Task: estimate the HSE result for Mo adatom on a freestanding 2H-WS₂ monolayer (remark: the same atoms are lower as another defect; such sites, shapes and spins missed their lab check).
Answer: height of the Mo atom above the sheet's outer atomic plane (charge 0) 2.11 Å, Bader charge of the Mo atom (charge 0) 0.41 e, net spin moment (charge -1) 3 μB, distance from the Mo atom to its nearest neighbour, S (charge -1) 2.27 Å, height of the Mo atom above the sheet's outer atomic plane (charge -1) 1.22 Å and Bader charge of the Mo atom (charge -1) 0.70 e